| Compound | Symmetry | Case | Theory | Remark | Result |
|---|---|---|---|---|---|
| Al7CuNiPt3 | Amm2, orthorhombic | neutral missing Pt atom (next to 7 Al and 1 Ni), relative to the pure elements, supercell of 24 atoms | r2SCAN+rVV10 | doubtful: it includes the strain energy of another functional's geometry | defect formation energy 3.81 eV |
| Ti4Nb3 | P21/m | neutral Ti-on-Nb antisite (site 2 of 3), 28-atom cell | mBEEF | - | density of states N(E) averaged over approximately EF ± 0.4 eV 1.510 states/eV per atom |
| Mn2Cl2BrI | Cm, monoclinic | In replacing Mn (next to 3 Br and 3 Cl), 1-in-8 replacement | SOGGA | doubtful: it includes the strain energy of another functional's geometry | energy of substitution 0.46 eV |
| MgCdSi2P4 | I-4 | Bi substituting for Cd, 1 in 4 | r2SCAN | - | energy of substitution 2.61 eV |
| NiCoGe | - | (10-10) surface slab, with a thickness of about 11 Å, orientation given in the ordered crystal's own axes | BEEF-vdW | doubtful | WF 5.01 eV |
| wurtz-stannite FeCu2SiS4 | - | - | SOGGA11 | - | theoretical energy gap between occupied and unoccupied states 0.000 eV |
| Cu2MnGe | Cmcm, orthorhombic | - | PBEsol | - | heat of formation 0.00 eV/atom |
| CuNi2Hf | I4/mmm, tetragonal | - | OFR2 | - | density of states N(E) averaged over approximately EF ± 0.4 eV 0.408 states/eV per atom |
| Ir2Si | Pnma | (001) surface, 7.6 Å film | r2SCAN+SOC | - | density of states N(E) averaged over approximately EF ± 0.2 eV 0.601 states/eV per atom |
| PtRh2Sc3 | P4/mmm, tetragonal | - | SevenNet-0 (machine-learned potential) | without LO-TO splitting | top zone-centre optical mode 199 cm-1 |
| Au2YMg2 | I4/mmm, tetragonal | (100) surface plane, film 8.1 angstroms in thickness | WC | - | WF 3.20 eV |
| Pt2TiZrSi2 | P-4m2, tetragonal | Ga replacing Si (site 2 of 2), 1-in-8 replacement | PBEsol | - | energy of substitution 0.78 eV |
| MoTi3Hf2Si4 | Pm, monoclinic | - | mBEEF | - | average volume per atom 15.6 Å3/atom |
| gallium selenide | C2/m, monoclinic | isolated sheet, 2-layer | r2SCAN+D3(BJ) | - | ⟨dNN⟩ 2.437 Å; out-of-plane distance between the outermost atoms 12.34 Å; average spacing between adjacent layers 7.120 Å |
| Ga2AuRh4Fe | P4/mmm, tetragonal | neutral missing Ga atom (next to 4 Au and 8 Rh), 32-atom host supercell | PBEsol | - | density of states N(E) averaged over approximately EF ± 0.4 eV 0.898 states/eV per atom; spin polarisation of the electronic states near the Fermi level 6.38 %; largest on-site spin moment 3.089 μB |
| Y2SiS | I41/amd, tetragonal | - | SevenNet-l3i5 (machine-learned potential) | - | heat of formation -1.41 eV/atom |
| Ni4FeZr | F-43m, cubic | Cu replacing Ni, 1-in-16 replacement | r2SCAN | - | unit-cell parameter a 6.711 Å; mean dopant-site bond length (CN = 6) 2.395 Å; relative variation of the volume per atom 0.390 % |
| MnNaRb2O4 | P21/m, monoclinic | - | r2SCAN+rVV10 | - | largest on-site spin moment 1.544 μB |
| MnSc6As2 | P-62m, hexagonal | (10-10) surface plane, film 6.2 angstroms in thickness | HISS | - | theoretical bandgap 0.00 eV |
| CrCaNaH6 | F-43m, cubic | Ni replacing Cr, 1-in-4 replacement | HSE06 | - | theoretical widest band gap in the vicinity of the Fermi level 3.417 eV; theoretical energy gap between occupied and unoccupied states 0.000 eV; total spin magnetic moment of the cell 9.999 μB; largest on-site spin moment 2.969 μB |
| ZnPd6Nb | P4/mmm, tetragonal | neutral Nb-on-Zn antisite, 32-atom host supercell | PBEsol+DMFT | - | highest long-lived on-site d-electron moment in the paramagnetic (PM) phase 0.125 μB; largest instantaneous d-electron local moment 1.747 μB |
| HgZn2MgSeTe3 | Pm, monoclinic | - | LDA | doubtful: it includes the strain energy of another functional's geometry | heat of formation -0.50 eV/atom |
| NbCa2N3 | C2/c, monoclinic | - | HSE06 | - | unit-cell parameter a 10.34 Å; unit-cell edge length b 6.727 Å; unit-cell parameter c 5.928 Å; volumetric mass density 3.887 g/cm3; ⟨dNN⟩ 2.092 Å; β angle of the conventional unit cell 116.9 degrees |
| GaNi2Co5 | Amm2, orthorhombic | Pb replacing Ga, 1-in-4 replacement | PET-OMat-S (machine-learned potential) | - | energy of substitution 2.56 eV |
| Ga5PtRh4 | P4/mmm, tetragonal | (110) surface plane, film 8.3 angstroms in thickness | PBEsol | - | density of states N(E) averaged over approximately EF ± 0.2 eV 0.471 states/eV per atom |
| Ga3Co3Ge | R-3m, rhombohedral | neutral Ge-on-Co antisite, 28-atom host supercell | PBEsol | - | density of states N(E) averaged over approximately EF ± 0.4 eV 0.587 states/eV per atom; spin polarisation of the electronic states near the Fermi level -3.63 %; total spin magnetic moment of the cell 1.949 μB; largest on-site spin moment 0.272 μB |
| CuNi2Sb | Fm-3m, cubic | neutral missing Ni atom, relative to the pure elements, supercell of 32 atoms | HSE06 | doubtful: it includes the strain energy of another functional's geometry | defect formation energy 0.20 eV |
| Mn2SCl2 | C2/m, monoclinic | - | HSE06 | - | theoretical widest band gap in the vicinity of the Fermi level 3.822 eV; theoretical energy gap between occupied and unoccupied states 3.822 eV; largest on-site spin moment 4.541 μB |
| MoTa3N4 | P2/m, monoclinic | (110) surface plane, film 10.0 angstroms in thickness | PBEsol | - | ⟨dNN⟩ 2.140 Å; film thickness measured between the outermost atomic centers 8.765 Å; smallest interatomic separation 2.073 Å |
| InFe7N2 | Fm-3m, cubic | O replacing N, 1-in-8 replacement | HSE06 | - | total spin magnetic moment of the cell 73.43 μB; largest on-site spin moment 3.165 μB |
| ordered MoS1.2Se0.8 | Cm, monoclinic | - | PET-MAD-S 1.6+D3(BJ) (machine-learned potential) | - | bulk modulus B0 45 GPa |
| HfTaGe | I4/mmm | Si substituting for Ge, 1 in 10 | HSE06 | - | energy of substitution -0.22 eV |